DFT results

At the HISS level, L12 NbRu3 (space group Pm-3m) (+2% uniaxial strain along [001]) shows an atomic volume of 14.2 Å³ per atom. According to HSE06, CsRbTl2Hg2S4 (space group P2) has a conduction-band effective mass of 0.52 m0. At the LDA level, Ga5AlN4As2 (space group P3m1) shows a DOS within ~0.4 eV of E_F of 0.118 states/eV per atom. According to r²SCAN, RbCdP (space group P4/nmm) has a computed direct gap E_g,dir of 1.002 eV. At the PBEsol level, YScGe2O7 (space group C2) shows a transverse sound velocity v_t of the polycrystalline aggregate of 2.944 km s⁻¹ and a Θ_D (elastic) of 419.5 K. According to PBEsol, AuSi (space group Immm) has an atomic volume of 17.4 Å³ per atom. According to r²SCAN, In₃SbSeS (space group Cmcm) has an average bond length from S to its 6 closest atoms of 2.888 angstrom. According to WC, Pd3In (space group Pm-3m) (-1.6% uniaxial strain along [110]) has an atomic volume of 15.8 Å³ per atom.